Calculated properties

We ran HSE06 ΔSCF on r2SCAN+rVV10 geometries on an N atom (in C4H11NSi; bonded to 2 C and Si) of the adsorbed product of the step N-SiH2(NEt2)* + H → N-SiH2(NEtCHMe)* + H2 (earlier: SiH2(NEt2)2 binds at N-H and loses NEt2 as HNEt2) on β-Si3N4(0001) (6.0 NH2/nm², 6.0 NH/nm²) (θ = 0.67 nm⁻²) (remark: its lab check passed, but had no case like this; the product may have lower forms) and found that its N 1s XPS peak position on a binding-energy scale zeroed at the adsorbate-free surface's vacuum level and calibrated with one measured line is 402.96 eV and its N 1s core-level shift with respect to the substrate line is 2.52 eV.
When an N atom (bonded to H and 2 C, and to Si of the surface) of intact adsorbed HNMe2 on α-cristobalite SiO2(101) with 4.9 F per nm² (coverage 0.61 per nm²) is calculated with HSE06 ΔSCF on r2SCAN+rVV10 geometries (remark: its lab check passed, but had no case like this), the N 1s XPS peak position on a binding-energy scale zeroed at the adsorbate-free surface's vacuum level and calibrated with one measured line is 407.06 eV.
We ran PBEsol ΔSCF on r2SCAN+rVV10 geometries on an N atom (bonded to N, and to Ru of the surface) of intact adsorbed N2O on clean RuAl(110) surface (θ = 1.00 nm⁻²) (remark: its lab check passed, but had no case like this; at best metastable, as a reacted form is lower) and found that its EB(N 1s) (EF = 0, calibrated to one experimental line) is 397.83 eV.
We ran r2SCAN ΔSCF on r2SCAN+rVV10 geometries on a surface N atom (bonded to 4 Al; 0.1 Å below the adsorbate-free surface's top heavy atom; one of 2 alike) beside reacted WF6 (split into F4W (on Al and N) and 2 × F (on Al)) on clean AlN(10-10) surface (θ = 1.08 nm⁻²) (remark: its lab check passed, but had no case like this; other products may be lower) and found that its N 1s XPS peak position on a binding-energy scale zeroed at the adsorbate-free surface's vacuum level and calibrated with one measured line is 400.93 eV, its N 1s core-level shift with respect to the substrate line is -0.18 eV, its N 1s core-level shift excluding final-state screening, relative to the same line of the substrate is -0.46 eV and its final-state (screening) contribution to the N 1s binding energy shift from the substrate line is 0.28 eV.